Relaxed structures from a DFT study of Al on Si's site in a stack of amorphous HfO2 and amorphous SiO2 between TiN(001) electrodes with 1.7 more O per nm²

They can include metastable forms and reference structures, such as a clean host or a free molecule. Learned potentials proposed many of the starting structures, and made any amorphous part.

A periodic cell (AlHf35N65O122Si23Ti65), relaxed in r2SCAN:
311
Lattice="10.79 0 0 0 10.79 0 -0.2897 2.055 31.5144" pbc="T T T"
N 10.572 1.108 0.001
N 1.432 3.562 -0.001
N 5.546 4.389 0.031
N 0.574 7.694 0.017
N 8.87 9.38 0.045
N 2.252 10.191 0.044
N 6.395 0.265 0.057
N 3.942 1.915 0.062
N 8.066 2.713 0.112
N 9.709 5.251 0.085
Ti 1.013 5.666 0.147
N 7.196 6.852 0.082
N 4.694 8.521 0.071
Ti 4.32 10.601 0.082
Ti 5.972 2.302 0.173
Ti 3.496 3.985 0.152
Ti 5.125 6.462 0.152
Ti 2.658 8.113 0.151
N 8.486 0.658 2.109
Ti 10.557 1.068 2.082
N 1.822 1.486 2.09
Ti 3.872 1.876 2.141
N 5.99 2.31 2.136
Ti 8.122 2.721 2.129
N 10.139 3.148 2.096
Ti 1.382 3.511 2.139
N 3.488 3.973 2.13
N 7.642 4.796 2.115
Ti 9.678 5.221 2.13
N 0.988 5.637 2.118
Ti 3.065 6.049 2.136
N 5.154 6.469 2.132
Ti 7.26 6.893 2.135
N 9.296 7.303 2.104
Ti 0.528 7.74 2.145
N 2.645 8.134 2.125
N 6.821 8.957 2.1
Ti 8.886 9.381 2.118
N 0.162 9.796 2.081
Ti 2.216 10.242 2.124
N 4.323 10.616 2.127
Ti 6.428 0.234 2.154
Ti 5.607 4.396 2.171
Ti 4.756 8.559 2.161
N 10.552 1.076 4.24
Ti 5.989 2.304 4.231
N 1.409 3.558 4.24
Ti 3.482 3.977 4.233
N 9.713 5.221 4.241
Ti 1.006 5.647 4.215
Ti 5.144 6.468 4.234
N 0.584 7.72 4.236
Ti 2.656 8.127 4.242
Ti 6.832 8.964 4.236
N 8.892 9.372 4.231
Ti 8.479 0.661 4.303
Ti 1.832 1.483 4.296
N 3.899 1.899 4.261
N 8.063 2.727 4.252
Ti 10.127 3.139 4.288
N 5.572 4.389 4.25
Ti 7.651 4.797 4.281
N 3.074 6.054 4.26
N 7.235 6.878 4.255
Ti 9.304 7.294 4.283
N 4.748 8.542 4.254
Ti 0.169 9.794 4.258
N 2.243 10.21 4.259
Ti 4.324 10.62 4.252
N 6.408 11.024 4.252
N 3.482 3.982 6.338
Ti 5.572 4.399 6.327
Ti 9.715 5.225 6.338
N 5.162 6.466 6.343
Ti 0.588 7.719 6.332
Ti 4.772 8.534 6.342
Ti 8.9 9.36 6.341
Ti 6.412 11.002 6.348
N 8.48 0.652 6.382
Ti 10.559 1.061 6.378
N 1.826 1.489 6.384
Ti 3.898 1.914 6.41
N 5.983 2.307 6.352
Ti 8.051 2.735 6.384
N 10.122 3.142 6.4
Ti 1.388 3.569 6.35
N 7.644 4.801 6.383
N 1.001 5.646 6.365
Ti 3.095 6.054 6.403
Ti 7.226 6.877 6.392
N 9.312 7.291 6.395
N 2.675 8.132 6.356
N 6.834 8.952 6.406
N 0.179 9.787 6.385
Ti 2.249 10.201 6.394
N 4.33 10.612 6.375
Ti 8.458 0.619 8.444
Ti 1.779 1.521 8.44
Ti 5.973 2.318 8.434
Ti 3.465 4.008 8.389
N 5.55 4.391 8.373
N 9.726 5.21 8.426
Ti 5.185 6.48 8.418
N 0.601 7.719 8.441
Ti 2.677 8.136 8.436
N 4.793 8.554 8.416
N 8.919 9.36 8.419
Ti 4.384 10.544 8.387
N 3.887 1.896 8.524
Ti 10.133 3.197 8.457
N 1.38 3.596 8.45
Ti 7.636 4.744 8.474
Ti 0.958 5.669 8.472
Ti 9.367 7.279 8.491
Ti 0.165 9.731 8.469
N 6.398 11.011 8.47
N 10.557 1.069 8.553
N 8.048 2.713 8.601
N 3.097 6.057 8.557
N 7.252 6.869 8.559
Ti 6.868 9.014 8.599
N 2.29 10.203 8.639
O 5.878 2.433 10.438
O 2.897 8.038 10.444
O 7.602 4.725 10.495
O 5.218 6.432 10.525
O 0.269 9.864 10.477
O 8.543 11.444 10.47
O 1.706 1.859 10.575
O 3.163 3.995 10.575
O 1.055 5.78 10.579
O 9.264 7.074 10.562
O 7.171 8.87 10.602
Hf 3.881 2.05 10.675
O 10.115 3.019 10.678
Hf 3.288 6.091 10.753
Hf 7.214 6.746 10.771
Hf 7.802 2.708 10.993
Hf 10.624 0.977 11.09
Hf 2.163 9.726 11.177
O 3.947 10.805 11.213
Hf 1.051 3.912 11.425
Hf 10.485 7.049 12.101
Hf 7.938 10.158 12.054
O 6.857 1.166 12.463
O 1.415 8.114 12.472
O 1.293 11.061 12.521
O 9.425 1.141 12.68
O 4.081 2.177 12.676
O 10.549 5.016 12.677
O 2.637 5.471 12.662
O 9.42 8.858 12.726
O 7.98 3.501 12.879
O 7.203 6.651 12.859
O 6.146 9.534 12.925
O 5.153 4.514 13.104
Hf 4.943 11.19 13.228
O 1.547 3.011 13.302
O 4.222 7.641 13.618
Hf 3.462 3.86 13.864
Hf 6.863 4.843 13.892
Hf 2.398 7.133 13.948
Hf 8.069 1.792 14.134
Hf 6.112 7.92 14.147
O 10.283 6.977 14.203
O 3.336 10.364 14.24
Hf 1.812 1.067 14.322
O 8.239 10.447 14.372
Hf 10.471 4.808 14.708
Hf 9.807 9.018 14.778
O 5.967 11.649 14.923
O 3.537 2.063 14.988
O 9.715 2.9 14.989
O 0.185 10.777 15.004
O 1.633 5.532 15.071
O 6.02 6.2 15.207
O 6.739 3.236 15.26
O 1.668 8.453 15.352
O 8.481 5.176 15.523
O 7.951 8.191 15.481
O 4.15 4.276 15.746
O 5.441 9.104 15.734
O 1.266 2.097 16.206
Hf 3.471 9.302 16.164
Hf 7.11 10.306 16.212
O 8.176 1.453 16.258
Hf 5.019 2.285 16.278
O 3.403 7.065 16.311
Hf 10.241 1.188 16.536
O 10.283 7.951 16.673
O 10.62 5.432 16.797
Hf 4.938 5.775 16.823
Hf 1.329 6.866 16.809
Hf 8.593 6.73 16.911
O 9.187 10.144 16.896
O 3.117 11.044 16.882
Hf 8.024 3.415 17.021
O 6.061 4.046 17.54
O 5.995 11.572 17.46
O 6.665 6.844 17.638
O 9.863 2.849 17.724
Hf 2.16 1.674 18.013
O 4.018 2.621 18.096
O 1.452 8.543 18.147
O 6.995 9.426 18.131
O 0.486 11.134 18.107
O 8.597 5.016 18.293
O 4.067 9.088 18.417
Hf 10.258 9.258 18.38
Hf -0.01 4.392 18.63
O 1.558 5.846 18.599
O 4.37 6.371 18.667
O 7.441 2.304 18.876
O 9.112 7.51 18.942
Hf 5.711 8.022 18.999
O 1.429 3.198 19.093
Hf 6.992 11.121 19.241
Hf 5.662 3.276 19.362
Hf 2.497 9.269 19.691
O 8.974 10.462 19.884
O 2.739 11.407 19.86
O 5.34 1.359 20.133
Hf 2.901 5.824 20.098
Hf 8.28 5.992 20.142
O 0.424 9.397 20.348
O 6.983 4.394 20.477
O 4.453 4.575 20.544
O 6.347 6.857 20.513
O 6.26 9.542 20.54
O 10.089 4.847 20.566
O 3.083 7.701 20.668
Si 3.93 11.799 20.89
Si 9.985 10.14 21.147
Al 5.817 5.39 21.38
O 1.65 5.269 21.552
O 4.134 10.356 21.628
O 3.747 2.226 21.935
O 10.553 11.421 21.919
Si 0.243 4.63 21.956
Si 5.685 9.905 22.006
O 8.264 6.219 22.083
O 9.277 9.148 22.224
O 0.391 3.062 22.311
O 6.534 11.2 22.511
Si 0.443 1.622 22.998
O 5.624 5.221 23.049
O 5.627 8.799 23.174
O 10.309 5.262 23.258
O 1.974 11.956 23.315
Si 3.37 1.948 23.52
Si 8.853 5.931 23.544
O 6.59 2.838 23.579
O 0.621 8.508 23.568
Si 9.793 8.707 23.715
Si 6.229 12.087 23.859
O 3.177 9.228 23.99
O 4.62 11.891 24.123
Si 6.377 4.359 24.161
O 9.073 7.374 24.247
O 7.853 5.004 24.427
Si 4.613 8.609 24.429
O 10.505 12.266 24.434
O 3.197 3.223 24.489
Si 1.745 8.909 24.67
O 4.334 7.053 24.771
O 9.534 9.873 24.797
O 7.079 11.472 25.05
O 1.241 10.239 25.423
Si -0.215 10.957 25.415
O 5.434 4.234 25.49
O 1.946 7.678 25.71
Si 3.865 3.94 25.805
O 5.136 9.239 25.834
Si 3.29 6.824 26.012
O 2.987 5.268 26.079
Si 7.175 11.586 26.666
O 10.263 11.359 26.918
O 7.906 2.203 26.959
O 3.73 3.141 27.191
O 7.883 10.213 27.157
O 5.652 11.761 27.209
O 3.987 7.419 27.36
Si 4.92 8.754 27.395
O 8.23 4.801 27.603
O 8.68 7.493 27.614
O 1.714 12.403 27.678
O 10.205 3.004 27.852
Si 8.602 3.258 27.978
Si 0.126 12.345 28.028
O 6.318 8.467 28.119
Si 7.907 8.877 28.099
O 4.179 9.915 28.274
Si 2.828 2.538 28.394
Si 8.546 6.119 28.528
Si 5.016 11.287 28.617
O 3.946 12.399 29.235
O 2.077 3.501 29.429
O 9.81 5.64 29.45
O 8.103 2.897 29.474
O 8.661 9.27 29.474
O -0.101 11.769 29.499
O 7.35 6.494 29.563
O 6.245 11.042 29.596
Ti 8.161 2.747 31.286
Ti 1.614 3.554 31.282
Ti 9.9 5.251 31.264
Ti 8.961 9.327 31.275
Ti -0.124 11.816 31.337
Ti 7.299 6.823 31.37
Ti 6.515 11.037 31.447
N 2.78 8.107 31.503

A periodic cell (AlHf35N65O122Si23Ti65), relaxed in r2SCAN:
311
Lattice="10.79 0 0 0 10.79 0 -0.2897 2.055 31.5144" pbc="T T T"
N 10.593 1.126 0
N 5.571 4.404 0.031
N 0.598 7.708 0.017
N 8.891 9.393 0.043
N 2.278 10.204 0.038
N 6.42 0.279 0.057
N 3.968 1.931 0.056
N 8.092 2.728 0.109
N 9.733 5.265 0.082
Ti 1.038 5.681 0.146
N 7.222 6.867 0.082
Ti 2.684 8.128 0.149
N 4.719 8.535 0.072
Ti 4.34 10.617 0.081
Ti 5.998 2.318 0.17
Ti 3.521 3.999 0.15
Ti 5.15 6.477 0.153
N 8.512 0.673 2.107
Ti 10.579 1.086 2.076
N 1.847 1.503 2.082
Ti 3.9 1.898 2.135
N 6.017 2.326 2.133
Ti 8.149 2.738 2.128
N 10.164 3.164 2.097
Ti 1.407 3.529 2.138
N 3.514 3.989 2.129
N 7.669 4.812 2.115
Ti 9.704 5.237 2.129
N 1.014 5.652 2.118
Ti 3.092 6.062 2.135
N 5.18 6.484 2.133
Ti 7.285 6.907 2.134
N 9.321 7.317 2.105
Ti 0.55 7.749 2.143
N 2.67 8.147 2.119
N 6.846 8.972 2.099
Ti 8.912 9.395 2.118
N 0.186 9.811 2.077
Ti 2.239 10.257 2.127
N 4.35 10.633 2.118
Ti 6.457 0.25 2.153
Ti 5.633 4.413 2.17
Ti 4.786 8.572 2.16
N 10.579 1.092 4.237
Ti 6.019 2.322 4.23
N 1.436 3.576 4.241
Ti 3.509 3.995 4.229
N 9.741 5.237 4.244
Ti 1.032 5.664 4.214
Ti 5.172 6.483 4.232
N 0.611 7.735 4.235
Ti 2.685 8.139 4.236
N 4.775 8.557 4.25
Ti 6.859 8.977 4.239
N 8.92 9.387 4.234
Ti 0.195 9.807 4.242
N 2.27 10.226 4.237
Ti 4.354 10.639 4.233
N 6.437 11.04 4.247
Ti 8.509 0.678 4.303
Ti 1.857 1.504 4.279
N 3.927 1.918 4.254
N 8.092 2.743 4.253
Ti 10.154 3.158 4.291
N 5.599 4.405 4.252
Ti 7.68 4.813 4.284
N 3.101 6.07 4.265
N 7.262 6.894 4.257
Ti 9.33 7.308 4.288
N 6.015 2.325 6.348
N 3.51 4.003 6.341
Ti 5.596 4.419 6.332
Ti 9.748 5.241 6.346
N 5.189 6.483 6.347
Ti 0.619 7.737 6.335
Ti 4.797 8.544 6.335
Ti 8.932 9.375 6.346
Ti 2.275 10.222 6.342
Ti 6.453 11.018 6.339
N 8.514 0.666 6.381
Ti 10.588 1.074 6.38
N 1.855 1.51 6.369
Ti 3.929 1.941 6.403
Ti 8.081 2.749 6.387
N 10.153 3.158 6.404
Ti 1.419 3.591 6.35
N 7.673 4.816 6.386
N 1.028 5.664 6.371
Ti 3.121 6.067 6.416
Ti 7.253 6.893 6.401
N 9.341 7.307 6.4
N 2.703 8.149 6.357
N 6.863 8.967 6.408
N 0.211 9.803 6.384
N 4.362 10.633 6.357
Ti 8.502 0.621 8.442
Ti 1.816 1.517 8.42
Ti 6.007 2.325 8.432
Ti 3.49 4.027 8.402
N 5.575 4.409 8.377
N 9.756 5.224 8.434
Ti 5.197 6.499 8.427
N 0.632 7.738 8.45
N 4.81 8.58 8.421
N 8.962 9.374 8.428
N 2.318 10.235 8.449
Ti 4.394 10.565 8.353
N 3.917 1.911 8.511
Ti 10.171 3.211 8.463
N 1.413 3.615 8.453
Ti 7.665 4.758 8.475
Ti 0.985 5.693 8.479
Ti 9.399 7.306 8.491
Ti 2.702 8.19 8.451
Ti 0.241 9.751 8.481
N 6.426 11.024 8.458
N 10.597 1.071 8.569
N 8.083 2.723 8.608
N 3.118 6.085 8.586
N 7.276 6.885 8.56
Ti 6.879 9.033 8.584
O 5.915 2.424 10.416
O 7.622 4.736 10.502
O 5.224 6.473 10.532
O 2.852 8.106 10.478
O 0.532 9.882 10.518
O 8.592 11.424 10.469
O 1.736 1.889 10.597
Hf 3.895 2.043 10.65
O 3.2 4.018 10.594
O 1.066 5.792 10.62
O 9.288 7.081 10.575
O 7.189 8.886 10.601
O 10.152 3.018 10.684
Hf 3.289 6.147 10.769
Hf 7.227 6.763 10.75
Hf 7.836 2.713 10.98
Hf 10.671 0.968 11.086
O 3.915 10.814 11.291
Hf 1.097 3.895 11.438
Hf 2.215 9.655 11.616
Hf 7.946 10.167 12.042
Hf 10.486 6.989 12.114
O 6.867 1.163 12.451
O 4.258 2.238 12.614
O 1.41 8.019 12.64
O 1.204 11.133 12.622
O 9.419 1.172 12.671
O 10.569 4.981 12.704
O 2.63 5.434 12.704
O 9.47 8.888 12.699
O 7.991 3.517 12.869
O 7.23 6.692 12.854
O 6.148 9.56 12.925
O 5.17 4.612 13.028
Hf 4.935 11.216 13.24
O 1.621 2.969 13.304
O 4.231 7.628 13.513
Hf 3.535 3.789 13.768
Hf 6.864 4.874 13.843
Hf 8.059 1.795 14.11
Hf 2.478 7.016 14.052
Hf 6.091 7.933 14.115
O 3.256 10.279 14.076
O 10.124 6.939 14.211
Hf 1.798 1.055 14.437
O 8.251 10.443 14.382
Hf 10.403 4.865 14.726
Hf 9.773 9.014 14.742
O 3.62 1.962 14.889
O 5.993 11.633 14.922
O 9.638 2.959 15.056
O 0.134 10.762 15.084
O 6.698 3.244 15.19
O 1.522 5.529 15.15
O 5.973 6.207 15.175
O 1.631 8.426 15.354
O 7.911 8.226 15.502
O 8.401 5.193 15.563
O 4.113 4.233 15.68
O 5.386 9.118 15.692
Hf 3.424 9.278 16.147
O 8.129 1.475 16.241
O 1.218 2.139 16.214
Hf 5.051 2.273 16.246
O 3.372 7.024 16.207
Hf 7.083 10.296 16.21
Hf 10.183 1.194 16.582
O 10.231 8.022 16.68
O 2.935 11.039 16.709
O 10.507 5.508 16.846
Hf 4.912 5.728 16.778
Hf 1.248 6.893 16.83
Hf 8.041 3.469 16.922
Hf 8.549 6.769 16.942
O 9.076 10.219 17.049
O 6.047 4.004 17.489
O 5.948 11.551 17.453
O 6.599 6.823 17.629
O 9.821 2.866 17.741
Hf 2.139 1.691 18.007
O 4.004 2.58 18.047
O 6.894 9.384 18.124
O 0.46 11.145 18.135
O 1.399 8.531 18.184
O 8.531 5.015 18.305
O 3.983 9.104 18.341
Hf 10.216 9.284 18.424
Hf -0.063 4.405 18.646
O 1.513 5.836 18.592
O 4.286 6.357 18.589
O 7.421 2.253 18.892
O 9.068 7.51 18.951
Hf 5.616 7.997 18.979
O 1.394 3.202 19.073
Hf 6.964 11.082 19.236
Hf 5.688 3.234 19.331
Hf 2.462 9.269 19.699
O 2.728 11.407 19.83
O 8.937 10.427 19.928
O 5.314 1.339 20.126
Hf 2.873 5.806 20.072
Hf 8.223 5.99 20.144
O 0.409 9.407 20.387
O 6.949 4.366 20.487
O 4.415 4.549 20.489
O 6.278 6.821 20.481
O 6.196 9.512 20.531
O 10.042 4.842 20.574
O 3.126 7.693 20.621
Si 3.904 11.796 20.884
Si 9.959 10.136 21.188
Al 5.758 5.355 21.359
O 1.609 5.28 21.53
O 4.085 10.348 21.621
O 3.718 2.219 21.931
O 10.51 11.437 21.938
Si 0.208 4.638 21.958
Si 5.637 9.886 22
O 8.22 6.243 22.08
O 0.367 3.075 22.331
O 9.264 9.141 22.263
O 6.492 11.177 22.504
Si 0.414 1.632 23.015
O 5.57 5.199 23.029
O 5.59 8.781 23.168
O 10.272 5.282 23.25
O 1.945 11.957 23.314
Si 3.344 1.943 23.519
Si 8.81 5.94 23.539
O 6.554 2.825 23.557
O 0.599 8.48 23.609
Si 9.774 8.696 23.753
Si 6.2 12.074 23.851
O 3.155 9.213 23.997
Si 6.339 4.346 24.139
O 4.591 11.882 24.12
O 9.031 7.369 24.267
O 7.812 4.997 24.402
Si 4.592 8.595 24.435
O 3.173 3.22 24.486
O 10.487 12.268 24.455
Si 1.731 8.9 24.696
O 4.317 7.041 24.782
O 9.524 9.869 24.828
O 7.063 11.476 25.042
O 1.234 10.242 25.43
Si -0.224 10.958 25.435
O 5.412 4.227 25.476
O 1.944 7.683 25.749
Si 3.846 3.934 25.803
O 5.124 9.231 25.834
Si 3.285 6.817 26.034
O 2.971 5.262 26.09
Si 7.171 11.593 26.659
O 10.263 11.355 26.939
O 7.905 2.209 26.952
O 7.88 10.219 27.147
O 3.731 3.133 27.187
O 5.649 11.76 27.205
O 3.998 7.409 27.375
Si 4.925 8.75 27.401
O 8.241 4.81 27.599
O 8.692 7.502 27.607
O 1.717 12.405 27.679
O 10.21 3.008 27.84
Si 8.607 3.264 27.971
Si 0.131 12.353 28.037
O 6.329 8.47 28.115
Si 7.917 8.885 28.094
O 4.188 9.912 28.28
Si 2.833 2.538 28.397
Si 8.561 6.128 28.523
Si 5.024 11.288 28.619
O 3.954 12.399 29.234
O 2.089 3.508 29.428
O 9.828 5.651 29.442
O 8.116 2.906 29.469
O 8.676 9.283 29.465
O -0.089 11.786 29.509
O 7.369 6.506 29.562
O 6.258 11.051 29.592
Ti 8.186 2.761 31.284
Ti 1.635 3.569 31.287
Ti 9.924 5.268 31.259
Ti 8.981 9.342 31.267
Ti -0.099 11.828 31.348
Ti 7.325 6.837 31.37
Ti 6.54 11.053 31.443
N 1.167 5.634 31.509
N 2.805 8.123 31.501

A periodic cell (AlHf35N65O122Si23Ti65), relaxed in r2SCAN:
311
Lattice="10.79 0 0 0 10.79 0 -0.2897 2.055 31.5144" pbc="T T T"
N 6.382 0.297 0.042
N 3.928 1.946 0.044
N 5.533 4.42 0.014
N 0.562 7.725 0.001
N 8.858 9.411 0.033
N 2.238 10.222 0.029
N 8.055 2.743 0.1
Ti 3.484 4.016 0.135
N 9.698 5.279 0.068
Ti 1.001 5.697 0.129
Ti 5.114 6.494 0.135
N 7.183 6.882 0.067
Ti 2.645 8.144 0.134
N 4.683 8.553 0.055
Ti 4.308 10.632 0.067
Ti 5.959 2.333 0.158
Ti 6.415 0.267 2.139
N 8.474 0.69 2.095
Ti 10.546 1.1 2.069
N 1.81 1.518 2.075
Ti 3.859 1.908 2.126
N 5.977 2.342 2.121
Ti 8.109 2.753 2.115
N 10.127 3.179 2.081
Ti 1.37 3.543 2.121
N 3.475 4.005 2.112
N 7.63 4.828 2.098
Ti 9.667 5.252 2.114
N 0.976 5.669 2.1
Ti 3.052 6.081 2.118
N 5.142 6.501 2.114
Ti 7.247 6.924 2.119
N 9.283 7.335 2.087
Ti 0.517 7.773 2.129
N 2.632 8.166 2.108
Ti 4.742 8.592 2.144
N 6.809 8.989 2.085
Ti 8.874 9.414 2.104
N 0.15 9.829 2.067
Ti 2.203 10.275 2.107
N 4.31 10.648 2.112
Ti 5.595 4.428 2.153
N 10.539 1.109 4.227
N 3.886 1.933 4.245
Ti 5.975 2.337 4.215
N 8.051 2.76 4.238
N 1.397 3.591 4.222
Ti 3.469 4.01 4.217
N 5.559 4.423 4.232
N 9.7 5.254 4.223
Ti 0.993 5.68 4.199
N 3.063 6.088 4.238
Ti 5.133 6.502 4.216
N 7.222 6.912 4.237
N 0.571 7.754 4.218
Ti 2.644 8.162 4.224
N 4.736 8.576 4.235
Ti 6.82 8.998 4.216
N 8.879 9.406 4.215
Ti 0.156 9.83 4.244
N 2.23 10.244 4.246
Ti 4.311 10.654 4.239
N 6.396 11.058 4.237
Ti 8.466 0.694 4.288
Ti 1.82 1.517 4.283
Ti 10.116 3.172 4.272
Ti 7.639 4.83 4.263
Ti 9.291 7.329 4.265
N 5.97 2.342 6.337
Ti 1.374 3.603 6.331
N 3.47 4.017 6.319
Ti 5.562 4.432 6.309
Ti 9.698 5.259 6.318
N 0.987 5.682 6.34
N 5.151 6.501 6.323
Ti 0.573 7.757 6.312
N 2.663 8.168 6.33
Ti 4.764 8.572 6.322
Ti 8.885 9.396 6.325
Ti 6.399 11.037 6.334
N 8.466 0.687 6.37
Ti 10.544 1.096 6.365
N 1.813 1.525 6.37
Ti 3.886 1.948 6.392
Ti 8.037 2.769 6.368
N 10.108 3.177 6.384
N 7.631 4.836 6.366
Ti 3.084 6.092 6.375
Ti 7.214 6.912 6.369
N 9.298 7.326 6.376
N 6.822 8.987 6.389
N 0.164 9.824 6.37
Ti 2.236 10.238 6.387
N 4.317 10.648 6.36
Ti 8.434 0.654 8.436
Ti 1.77 1.578 8.427
Ti 5.955 2.36 8.417
Ti 10.116 3.234 8.44
N 1.365 3.638 8.432
Ti 3.453 4.049 8.368
N 5.538 4.427 8.357
N 9.712 5.246 8.406
Ti 0.944 5.707 8.434
Ti 5.184 6.515 8.394
N 0.587 7.756 8.42
Ti 2.673 8.162 8.402
N 4.789 8.59 8.388
N 8.9 9.394 8.406
Ti 4.383 10.586 8.373
N 10.543 1.108 8.543
N 3.875 1.937 8.514
Ti 7.625 4.784 8.459
N 3.086 6.096 8.52
N 7.237 6.903 8.548
Ti 9.342 7.312 8.474
Ti 0.139 9.763 8.454
N 6.385 11.046 8.457
N 8.033 2.751 8.587
Ti 6.855 9.041 8.598
N 2.28 10.238 8.659
O 5.869 2.473 10.435
O 2.946 8.097 10.384
O 8.505 0.698 10.463
O 1.696 1.914 10.547
O 3.147 4.051 10.543
O 7.593 4.755 10.485
O 1.047 5.846 10.54
O 5.214 6.455 10.501
O 9.236 7.109 10.527
O 0.222 9.894 10.452
O 7.14 8.897 10.606
Hf 3.875 2.106 10.686
O 10.102 3.06 10.671
Hf 3.28 6.144 10.723
Hf 7.203 6.767 10.798
Hf 10.608 1.009 11.045
Hf 7.783 2.746 10.985
Hf 2.192 9.811 11.031
O 3.973 10.862 11.185
Hf 1.044 3.972 11.392
Hf 10.547 7.127 12.001
Hf 7.905 10.18 12.067
O 1.469 8.241 12.335
O 1.321 11.122 12.449
O 6.851 1.197 12.501
O 10.539 5.107 12.621
O 2.654 5.571 12.614
O 9.435 1.104 12.659
O 4.015 2.225 12.673
O 9.364 8.823 12.711
O 7.979 3.506 12.888
O 7.119 6.648 12.866
O 6.113 9.558 12.972
O 1.496 3.147 13.32
O 5.152 4.536 13.289
Hf 4.947 11.276 13.268
O 4.177 7.669 13.781
Hf 2.278 7.244 13.887
Hf 3.416 4.002 13.985
Hf 6.935 4.827 14.001
Hf 8.171 1.82 14.135
O -0.083 7.156 14.103
Hf 1.814 1.107 14.239
Hf 6.084 7.911 14.165
O 3.328 10.438 14.289
O 8.232 10.447 14.357
Hf 10.612 4.668 14.623
Hf 9.83 8.985 14.746
O 9.92 2.801 14.864
O 0.23 10.717 14.948
O 3.498 2.151 14.955
O 1.82 5.5 15.015
O 5.939 11.687 14.996
O 8.732 5.382 15.143
O 6.879 3.29 15.439
O 6.161 6.214 15.351
O 7.99 8.189 15.465
O 1.821 8.46 15.481
O 5.497 9.126 15.783
O 4.189 4.249 15.896
O 8.329 1.39 16.176
Hf 3.568 9.331 16.234
Hf 7.167 10.343 16.21
O 1.351 1.979 16.254
Hf 4.901 2.25 16.375
Hf 10.342 1.085 16.53
O 3.509 7.054 16.512
O 10.306 7.817 16.626
O -0.047 5.269 16.711
Hf 8.595 6.61 16.773
Hf 1.431 6.772 16.808
Hf 5.012 5.746 16.933
O 9.227 10.069 16.907
O 3.534 11.205 16.921
Hf 7.865 3.018 17.396
O 6.317 11.865 17.513
O 9.845 2.671 17.773
O 6.02 3.971 17.754
O 6.747 6.819 17.755
Hf 2.197 1.563 18.081
O 6.904 9.496 18.139
O 0.612 10.949 18.066
O 8.605 4.889 18.176
O 1.425 8.368 18.223
O 3.97 2.629 18.252
Hf 10.26 9.1 18.366
O 4.021 9.073 18.469
Hf -0.006 4.291 18.557
O 1.613 5.706 18.58
O 4.436 6.338 18.792
O 9.14 7.425 18.907
Hf 5.711 8.008 19.043
O 1.378 3.057 19.093
O 7.492 2.267 19.269
Hf 7.028 11.065 19.378
Hf 5.551 3.216 19.545
Hf 2.437 9.168 19.744
O 8.976 10.399 19.899
O 2.684 11.298 19.931
Hf 2.895 5.774 20.128
Hf 8.262 5.927 20.062
O 5.282 12.018 20.145
O 0.384 9.28 20.363
O 6.938 4.41 20.493
O 10.075 4.788 20.492
O 6.375 6.892 20.562
O 6.27 9.495 20.604
O 4.435 4.562 20.676
O 3.044 7.636 20.743
Si 3.893 11.689 20.935
Si 9.981 10.062 21.16
Al 5.833 5.443 21.424
O 1.624 5.177 21.533
O 4.121 10.271 21.696
O 3.735 2.163 21.931
Si 0.202 4.56 21.901
O -0.19 11.329 21.91
O 8.287 6.163 22.02
Si 5.681 9.859 22.064
O 9.244 9.113 22.249
O 0.314 2.992 22.266
O 6.516 11.179 22.527
Si 0.416 1.574 22.989
O 5.631 5.273 23.091
O 10.306 5.211 23.212
O 5.638 8.77 23.244
O 1.953 11.967 23.349
Si 3.357 1.943 23.53
O 6.524 2.837 23.547
Si 8.851 5.88 23.492
O 0.604 8.473 23.583
Si 9.773 8.658 23.731
Si 6.202 12.084 23.864
O 3.16 9.197 24.015
O 4.596 11.873 24.138
Si 6.369 4.355 24.165
O 9.059 7.31 24.224
O 7.87 4.947 24.392
O 10.449 12.206 24.407
O 3.214 3.241 24.47
Si 4.595 8.591 24.475
Si 1.723 8.88 24.689
O 4.324 7.039 24.825
O 9.507 9.809 24.829
O 7.067 11.492 25.053
O 1.212 10.216 25.426
Si 10.538 10.92 25.416
O 5.441 4.227 25.504
O 1.923 7.658 25.739
Si 3.868 3.937 25.807
O 5.1 9.242 25.874
O 2.982 5.255 26.11
Si 3.27 6.814 26.056
Si 7.146 11.597 26.671
O 10.238 11.357 26.911
O 7.872 2.216 26.965
O 3.722 3.118 27.178
O 7.852 10.222 27.153
O 5.617 11.759 27.201
O 3.956 7.422 27.406
Si 4.891 8.757 27.434
O 8.215 4.818 27.587
O 8.656 7.511 27.6
O 1.692 12.41 27.665
O 10.185 3.013 27.82
Si 8.585 3.276 27.966
Si 0.103 12.355 28.011
O 6.297 8.481 28.145
Si 7.886 8.891 28.1
O 4.155 9.923 28.309
Si 2.806 2.544 28.384
Si 8.53 6.135 28.514
Si 4.996 11.302 28.622
O 3.923 12.412 29.235
O 2.06 3.52 29.408
O 9.798 5.661 29.432
O 8.097 2.927 29.467
O 8.654 9.29 29.464
O -0.123 11.794 29.487
O 7.336 6.508 29.552
O 6.24 11.075 29.584
Ti 8.15 2.778 31.278
Ti 1.601 3.583 31.266
Ti 9.889 5.281 31.25
Ti 8.95 9.355 31.266
Ti -0.139 11.847 31.325
Ti 7.287 6.851 31.357
Ti 6.506 11.07 31.437
N 10.271 3.194 31.502
N 1.13 5.648 31.496
N 2.769 8.138 31.485
